DFT results

Task: estimate the PBEsol result for neutral Co_Nb in NbCo₂Cu (Fm3̄m, cubic) (32-atom supercell, elemental reference states).
Answer: defect formation enthalpy ΔHf 1.71 eV

Task: estimate the SCAN+rVV10 result for neutral V_Sb (next to 3 Ga and 1 In) in ordered In₀.₄Ga₀.₆P₀.₂Sb₀.₈ (Cm, monoclinic) (30-atom supercell, elemental reference states) (remark: doubtful: it includes the strain energy of another functional's geometry).
Answer: defect formation enthalpy ΔHf 2.20 eV

Task: estimate the LDA result for neutral Hᵢ in manganese metal (Cmcm, orthorhombic) (24-atom supercell, elemental reference states) (remark: doubtful: it includes the strain energy of another functional's geometry).
Answer: defect formation enthalpy ΔHf -0.48 eV

Task: estimate the MACE-MPA-0 (machine-learned potential) result for neutral V_K (6-fold site) in K₃TcC₄N₄O₂ (P1̄, triclinic) (28-atom supercell, elemental reference states).
Answer: defect formation enthalpy ΔHf 3.70 eV

Task: estimate the SevenNet-l3i5 (machine-learned potential) result for neutral V_Ca (site 1 of 3) in Ca₃Y (P4/nmm, tetragonal) (supercell size: 32 atoms, chemical potential limit: Ca-rich).
Answer: defect formation enthalpy ΔHf 0.67 eV

Q: What does PBEsol give for neutral V_In in BaAgInP₂ (C2/m, monoclinic) (30-atom supercell, elemental reference states) (remark: doubtful)?
A: The defect formation enthalpy ΔHf is 2.01 eV.

Q: What does HSE06 give for neutral Hᵢ in Ge₅Te₆ (C2/m, monoclinic) (supercell size: 33 atoms, chemical potential limit: Ge-rich) (remark: doubtful: it includes the strain energy of another functional's geometry)?
A: The defect formation enthalpy ΔHf is 0.32 eV.

Task: estimate the PBEsol result for neutral V_Te (site 2 of 2) in Sc₈Ge₃BiTe₄ (R3̄m, rhombohedral) (32-atom supercell, elemental reference states).
Answer: defect formation enthalpy ΔHf 3.72 eV

Q: What does PBEsol give for neutral Ti_Mo (next to 4 Mo and 4 Ti) in TiNbMo₂ (F4̄3m, cubic) (32-atom supercell, elemental reference states)?
A: The defect formation enthalpy ΔHf is 0.19 eV.

Q: What does PET-OMAD-S (machine-learned potential) give for a neutral S-on-Rh antisite in FeRhS4 (P21/c) (24-atom cell, from the pure elements)?
A: The defect formation enthalpy ΔHf is 4.37 eV.

Task: estimate the PBEsol result for neutral V_Pd in kotulskite (palladium monotelluride) (P6₃/mmc, hexagonal) (supercell size: 32 atoms, chemical potential limit: Te-rich).
Answer: defect formation enthalpy ΔHf -0.21 eV

Task: estimate the PBEsol result for neutral Ir_Ag in Sc₄Ir₃Ag (R3̄m, rhombohedral) (32-atom supercell, elemental reference states).
Answer: defect formation enthalpy ΔHf -1.14 eV

Q: What does r2SCAN give for neutral V_Al (next to 8 Al, 3 Mo and 1 Ta) in TaNbMoAl₉ (Cm, monoclinic) (36-atom supercell, elemental reference states)?
A: The defect formation enthalpy ΔHf is 1.49 eV.

Task: estimate the PBEsol result for a neutral S vacancy (next to 1 Cd and 3 Zn) in Cd2Zn3S3Se2 (Cm) (30-atom cell, from the pure elements).
Answer: defect formation enthalpy ΔHf 3.19 eV

Task: estimate the SCAN result for neutral V_In (site 1 of 2) in InAl₂Sb₃ (Pm, monoclinic) (24-atom supercell, elemental reference states) (remark: doubtful: it includes the strain energy of another functional's geometry).
Answer: defect formation enthalpy ΔHf 2.74 eV

Task: estimate the r2SCAN result for a neutral Ge vacancy in Cs2GeBr6 (Fm-3m) (36-atom cell, from the pure elements).
Answer: defect formation enthalpy ΔHf 5.25 eV

Q: What does MACE-MPA-0 (machine-learned potential) give for neutral v_V in Nb₄VN₅ (P6̄m2, hexagonal) (40-atom supercell, elemental reference states)?
A: The defect formation enthalpy ΔHf is 1.69 eV.

Task: estimate the HSE06 result for neutral V_Ga (site 3 of 4) in YCu₄Ga₈ (C2/m, monoclinic) (26-atom supercell, elemental reference states) (remark: doubtful: it includes the strain energy of another functional's geometry).
Answer: defect formation enthalpy ΔHf -0.01 eV

Q: What does LDA give for neutral V_Zn in ordered Cd₀.₇₅Zn₀.₂₅Se₀.₇₅Te₀.₂₅ (Pmm2, orthorhombic) (32-atom supercell, elemental reference states) (remark: doubtful: it includes the strain energy of another functional's geometry)?
A: The defect formation enthalpy ΔHf is 2.79 eV.

Task: estimate the LDA result for neutral Se_Ge (next to 1 S, 4 Se and 1 Te) in Ge₆SSe₂Te₃ (P1, triclinic) (24-atom supercell, elemental reference states) (remark: doubtful: it includes the strain energy of another functional's geometry).
Answer: defect formation enthalpy ΔHf 1.28 eV

Q: What does HSE06 give for neutral V_F (site 1 of 3) in MgSnFeF₆ (C2, monoclinic) (27-atom supercell, elemental reference states) (remark: doubtful: it includes the strain energy of another functional's geometry)?
A: The defect formation enthalpy ΔHf is 5.30 eV.

Q: What does BEEF-vdW give for neutral V_Ru in Nb₆RuAu (Pm3̄, cubic) (32-atom supercell, elemental reference states) (remark: doubtful: it includes the strain energy of another functional's geometry)?
A: The defect formation enthalpy ΔHf is 4.34 eV.

Q: What does HSE06+D3(BJ) give for neutral V_Hf (site 1 of 3) in Hf₃S₂Se₂Te₂ (C2, monoclinic) (27-atom supercell, elemental reference states) (remark: doubtful: it includes the strain energy of another functional's geometry)?
A: The defect formation enthalpy ΔHf is 7.05 eV.

Q: What does LDA give for a neutral O vacancy (site 1 of 2) in PdO2F2 (P-1) (30-atom cell, from the pure elements) (remark: doubtful: it includes the strain energy of another functional's geometry)?
A: The defect formation enthalpy ΔHf is 1.71 eV.

Task: estimate the r2SCAN result for neutral V_As (next to 2 Al and 2 Ga) in ordered Ga₀.₇₅Al₀.₂₅P₀.₂₅As₀.₇₅ (Pc, monoclinic) (32-atom supercell, elemental reference states).
Answer: defect formation enthalpy ΔHf 2.78 eV

Task: estimate the r²SCAN+D3(BJ)-ATM+SOC result for neutral Bᵢ in Sr₂Rh₅Zn₅ (Pmmm, orthorhombic) (24-atom supercell, elemental reference states) (remark: doubtful: it includes the strain energy of another functional's geometry).
Answer: defect formation enthalpy ΔHf 0.21 eV

Q: What does HSE06 give for a neutral O interstitial in MgHg2Zn2S5 (R3m) (30-atom cell, from the pure elements)?
A: The defect formation enthalpy ΔHf is -0.45 eV.

Q: What does r2SCAN give for neutral V_As (site 2 of 4) in GaAl₆As₇ (I4̄m2, tetragonal) (28-atom supercell, elemental reference states)?
A: The defect formation enthalpy ΔHf is 4.28 eV.

Task: estimate the HSE06 result for neutral V_Ca (site 2 of 3) in Ca₅In (P4/mmm, tetragonal) (supercell size: 24 atoms, chemical potential limit: Ca-rich) (remark: doubtful: it includes the strain energy of another functional's geometry).
Answer: defect formation enthalpy ΔHf 1.39 eV

Q: What does SevenNet-0 (machine-learned potential) give for neutral Snᵢ in ordered Sn₀.₅Ge₀.₄₃₇₅Si₀.₀₆₂₅ (P3m1, trigonal) (48-atom supercell, elemental reference states)?
A: The defect formation enthalpy ΔHf is 0.62 eV.

Task: estimate the SevenNet-l3i5+D3(BJ) (machine-learned potential) result for neutral As_S (6-fold site) in Bi₄As₂S₃ (P3̄m1, trigonal) (36-atom supercell, elemental reference states).
Answer: defect formation enthalpy ΔHf 0.86 eV

Task: estimate the r²SCAN-L result for neutral V_Al (next to 10 Al and 1 Co) in MnCoAl₁₂ (Amm2, orthorhombic) (28-atom supercell, elemental reference states) (remark: doubtful: it includes the strain energy of another functional's geometry).
Answer: defect formation enthalpy ΔHf 0.20 eV